| Formula | Case | Theory | Remark | Result |
|---|---|---|---|---|
| nitrogen dangling bond with three Ga neighbours plus an added F atom, near the interface of SiO₂ grown on the polar faces of GaN | 1.1 Å deep in GaN, interface 2, N-face (0001̄) GaN/SiO₂ | r2SCAN | one site in one model; the site was built around H, so may be tight; a lower structure may be missing; not checked against measurements | binding energy of F relative to a free F atom (positive if bound), charge state 0 before and after binding 2.07 eV; BE w.r.t. free F atom (positive = bound, midgap E_F in GaN) 2.07 eV |
| an O vacancy with added F near the interface of Hf0.5Zr0.5O2/SiO2 on Si(001) | 0.1 Å into the amorphous Hf0.5Zr0.5O2 from interface 2, the first interface of SiO2 with Hf0.5Zr0.5O2 | r2SCAN | one site in one model; not checked against measurements | F detachment energy to a free atom (electron chemical potential at the Si conduction band bottom, positive if bound) 5.61 eV |
| an O vacancy with added F near the interface of amorphous ZrO2 on amorphous Al2O3 | 5.2 Å into the amorphous Al2O3 from interface 1 | r2SCAN | one site in one model; a nearby site is lower; a lower state of another sort isn't counted; not checked against measurements | binding energy of F relative to a free F atom (positive if bound), charge state +1 before and after binding 7.48 eV; F binding energy with E_F at midgap of a-ZrO₂ (free-atom reference, positive = bound) 7.23 eV; E_b(F) at E_F = E_C of a-ZrO₂ (vs. free F atom, E_b > 0 means bound) 5.23 eV |
| O vacancy with added F near the interface of SiO₂ on the polar faces of 4H-SiC | 0.7 Å from interface 2 on the amorphous SiO₂ side, C-face (0001̄) 4H-SiC/SiO₂ interface | HSE06 | one site in one model; not checked against measurements | binding energy of F relative to a free F atom (positive if bound), charge state +1 before and after binding 5.06 eV |
| N_O-F complex near the a-HfO₂/a-In₂O₃ interface | 2.3 Å into the a-In₂O₃ from interface 1 | HSE06 | one site in one model; includes a wider rearrangement of the stack; an unsure charge correction; its depth differs with its charge; not checked against measurements | energy required to remove the F atom to a free atom, with the Fermi level at the VBM of amorphous In₂O₃ 3.04 eV; F binding energy with E_F at midgap of a-In₂O₃ (free-atom reference, positive = bound) 4.06 eV |
| Si_2Ge≡Ge• dangling bond with added F, near the SiO₂/relaxed Si₀.₅Ge₀.₅(001) interface | d_int = 0.5 Å (in Si₀.₅Ge₀.₅, from interface #2) | r2SCAN | one site in one model; the site was built around H, so may be tight; a lower structure may be missing; not checked against measurements | binding energy of F relative to a free F atom (positive if bound), charge state 0 before and after binding 4.97 eV; E_b vs. free F atom (E_F = E_V of Si₀.₅Ge₀.₅, positive when bound) 4.88 eV; BE w.r.t. free F atom (positive = bound, midgap E_F in Si₀.₅Ge₀.₅) 4.58 eV; F binding energy E_b (free-atom reference, positive if bound, E_F at the Si₀.₅Ge₀.₅ CBM) 4.28 eV |
| oxygen vacancy with an added fluorine atom near the interface of monoclinic HfO₂(001) deposited on amorphous SiO₂ | at a depth of 0.5 Å in monoclinic HfO₂ from interface 2 | HSE06 | one site in one model; not checked against measurements | binding energy of F relative to a free F atom (positive if bound), charge state 0 before and after binding 5.55 eV |
| an O vacancy with added F near the interface of amorphous La2O3 on amorphous SiO2 | 2.4 Å into the amorphous La2O3 from interface 1 | HSE06 | one site in one model; not checked against measurements | binding energy of F relative to a free F atom (positive if bound), charge state +1 before and after binding 6.89 eV; binding energy of F relative to a free F atom (positive if bound), charge state 0 before and after binding 6.64 eV |
| a regular Si-Si bond with added F near the interface of SiO2 on relaxed Si0.25Ge0.75(001) | 0.7 Å into the Si0.25Ge0.75 from interface 2 | r2SCAN | one site in one model; not checked against measurements | binding energy of F relative to a free F atom (positive if bound), charge state 0 before and after binding 3.85 eV |
| nitrogen dangling bond with three Ga neighbours plus an added F atom, near the interface of an Al₂SiO₅ on GaN(0001) stack | 1.2 Å deep in GaN, interface 2, N-face (0001̄) GaN/Al₂SiO₅ | HSE06 | one site in one model; the site was built around H, so may be tight; a lower structure may be missing; the passivant doesn't stay bonded at the defect; the defect moves or rebonds away from this site; its depth differs with its charge; not checked against measurements | binding energy of F relative to a free F atom (positive if bound), charge state -1 before and after binding 3.40 eV; BE w.r.t. free F atom (positive = bound, midgap E_F in GaN) 3.35 eV; F binding energy E_b (free-atom reference, positive if bound, E_F at the GaN CBM) 4.45 eV |
| near-interface V_O–F complex for SiO₂ on Si₀.₇₅Ge₀.₂₅(001) pseudomorphically strained to Si | d_int = 0.3 Å (in Si₀.₇₅Ge₀.₂₅, from interface #1) | HISS | one site in one model; not checked against measurements | binding energy of F relative to a free F atom (positive if bound), charge state 0 before and after binding 4.32 eV; E_b vs. free F atom (E_F = E_V of Si₀.₇₅Ge₀.₂₅, positive when bound) 5.27 eV; BE w.r.t. free F atom (positive = bound, midgap E_F in Si₀.₇₅Ge₀.₂₅) 4.68 eV; F binding energy E_b (free-atom reference, positive if bound, E_F at the Si₀.₇₅Ge₀.₂₅ CBM) 4.49 eV |
| an O vacancy with added F near the interface of Al2O3 on As-terminated GaAs(001) | 1.8 Å into the amorphous Al2O3 from interface 1, the upper As-terminated (001) face of GaAs against Al2O3 | r2SCAN | one site in one model; not checked against measurements | E_b vs. free F atom (E_F = E_V of GaAs, positive when bound) 5.96 eV |